DFT results

Ba2Ir2In3Sn [Cm] | r2SCAN | ħω_p: 3.16 eV | rms Fermi velocity ⟨v_F²⟩^(1/2): 4.82 ×10⁵ m/s | ρλ: 24.9 ×10⁻¹⁶ Ω m² | smallest intraband plasma frequency: 2.55 eV | maximum Drude plasma frequency: 3.57 eV | ρ × λ (best axis): 20.0 ×10⁻¹⁶ Ω m²
orthorhombic GaY4SiN [Cmcm] | r2SCAN | ħω_p: 1.33 eV | rms Fermi velocity ⟨v_F²⟩^(1/2): 3.76 ×10⁵ m/s | ρλ: 114 ×10⁻¹⁶ Ω m² | smallest intraband plasma frequency: 1.10 eV | maximum Drude plasma frequency: 1.70 eV | ρ × λ (best axis): 80.5 ×10⁻¹⁶ Ω m²
orthorhombic intermetallic Y2PdAgGa4 [Amm2] | r2SCAN | ħω_p: 3.38 eV | rms Fermi velocity ⟨v_F²⟩^(1/2): 5.74 ×10⁵ m/s | ρλ: 26.8 ×10⁻¹⁶ Ω m² | smallest intraband plasma frequency: 2.85 eV | maximum Drude plasma frequency: 3.64 eV | ρ × λ (best axis): 23.5 ×10⁻¹⁶ Ω m²
tetragonal Y2VIr4Ge3 (yttrium vanadium iridium germanide) [P-4m2] | r2SCAN | ħω_p: 2.48 eV | rms Fermi velocity ⟨v_F²⟩^(1/2): 2.80 ×10⁵ m/s | ρλ: 24.7 ×10⁻¹⁶ Ω m² | smallest intraband plasma frequency: 1.05 eV | maximum Drude plasma frequency: 2.95 eV | ρ × λ (best axis): 17.7 ×10⁻¹⁶ Ω m²
rhombohedral dititanium carbide [R-3m] | r2SCAN | ħω_p: 3.75 eV | rms Fermi velocity ⟨v_F²⟩^(1/2): 3.23 ×10⁵ m/s | ρλ: 12.2 ×10⁻¹⁶ Ω m² | smallest intraband plasma frequency: 2.98 eV | maximum Drude plasma frequency: 4.08 eV | ρ × λ (best axis): 10.3 ×10⁻¹⁶ Ω m²
cubic Cr21Fe2C6 (chromium iron carbide) [Fm-3m] | r2SCAN | ħω_p: 1.46 eV | rms Fermi velocity ⟨v_F²⟩^(1/2): 1.17 ×10⁵ m/s | ρλ: 30.9 ×10⁻¹⁶ Ω m² | transport spin polarization Pt: 19 %
trigonal intermetallic ScNi2In2 [P-3m1] | r2SCAN | ħω_p: 4.43 eV | rms Fermi velocity ⟨v_F²⟩^(1/2): 6.30 ×10⁵ m/s | ρλ: 16.2 ×10⁻¹⁶ Ω m² | smallest intraband plasma frequency: 3.83 eV | maximum Drude plasma frequency: 5.43 eV | ρ × λ (best axis): 10.9 ×10⁻¹⁶ Ω m²
monoclinic ScHf5C6 (scandium hafnium carbide) [C2/m] | r2SCAN | ħω_p: 4.45 eV | rms Fermi velocity ⟨v_F²⟩^(1/2): 6.43 ×10⁵ m/s | ρλ: 17.3 ×10⁻¹⁶ Ω m² | smallest intraband plasma frequency: 4.39 eV | maximum Drude plasma frequency: 4.51 eV | ρ × λ (best axis): 16.5 ×10⁻¹⁶ Ω m²
tetragonal intermetallic Sc4Pd15Bi [P4/mmm] | r2SCAN | ħω_p: 3.24 eV | rms Fermi velocity ⟨v_F²⟩^(1/2): 3.60 ×10⁵ m/s | ρλ: 20.5 ×10⁻¹⁶ Ω m² | smallest intraband plasma frequency: 2.62 eV | maximum Drude plasma frequency: 3.50 eV | ρ × λ (best axis): 18.1 ×10⁻¹⁶ Ω m²
tetragonal RuPaAsH [P4/nmm] | r2SCAN | ħω_p: 3.33 eV | rms Fermi velocity ⟨v_F²⟩^(1/2): 3.13 ×10⁵ m/s | ρλ: 14.9 ×10⁻¹⁶ Ω m² | smallest intraband plasma frequency: 2.85 eV | maximum Drude plasma frequency: 3.54 eV | ρ × λ (best axis): 13.2 ×10⁻¹⁶ Ω m²
CuAu2Zn [I4/mmm] | r2SCAN | ħω_p: 9.32 eV | rms Fermi velocity ⟨v_F²⟩^(1/2): 13.7 ×10⁵ m/s | ρλ: 7.81 ×10⁻¹⁶ Ω m² | smallest intraband plasma frequency: 9.31 eV | maximum Drude plasma frequency: 9.35 eV | ρ × λ (best axis): 7.73 ×10⁻¹⁶ Ω m²
tetragonal Ti2Ge (titanium germanide) [P4/nmm] | r2SCAN | ħω_p: 2.44 eV | rms Fermi velocity ⟨v_F²⟩^(1/2): 2.37 ×10⁵ m/s | ρλ: 21.6 ×10⁻¹⁶ Ω m² | smallest intraband plasma frequency: 2.06 eV | maximum Drude plasma frequency: 2.61 eV | ρ × λ (best axis): 19.5 ×10⁻¹⁶ Ω m²